Calculated properties

1. α-cristobalite SiO2(101) with 4.9 single silanols per nm², band of the bend of CH bonded to two C and Hf (mixed with the C-C stretch of CH bonded to two C and Hf; the 4th highest in wavenumber of 6 such; 2 modes per cell) at the reacting site after the step O-Hf(C5H5)(NMe2)2* → O-HfH(C5H5)(NMe2)* + MeN=CH2 (earlier: HfCp(NMe2)3 binds at O-H and loses NMe2 as HNMe2), 1.6 nm² cell: r2SCAN+rVV10 (remark: such values missed their lab check in r2SCAN+rVV10; the product may have lower forms) harmonic wavenumber (intensity-weighted mean) 1030 cm-1, harmonic wavenumber with D in place of H 782 cm-1
2. otherwise clean Si(001)-2×1, band of the bend of GeH bonded to Ge and two Si (2 modes per cell) at the reacting site before the step Cl* + H* → HCl(g) (at the two atoms of one dimer (Ge-Cl and Ge-H)), 2.4 nm² cell: r2SCAN+rVV10 harmonic wavenumber (intensity-weighted mean) 562 cm-1, harmonic wavenumber with D in place of H 402 cm-1